Computed values

r2SCAN+U predicts that cubic Cs<sub>2</sub>NiF<sub>6</sub> (cesium hexafluoronickelate(IV)) (Fm-3m, No. 225) has a heat of formation of -2.42 eV/atom.
r²SCAN gives Dy2CrGeO8 (I-4m2) (remark: 4f moments left out) a net spin moment of 0.00 μB/atom.
r²SCAN predicts that orthorhombic AsNiSb (Pbca, No. 61) has a heat of formation of -0.23 eV/atom.
r²SCAN gives orthorhombic O<sub>5</sub>Si<sub>2</sub>Sr (Pmn2<sub>1</sub>, No. 31) a mass per unit volume of 3.34 g/cm3 and a cohesion energy of 6.32 eV/atom.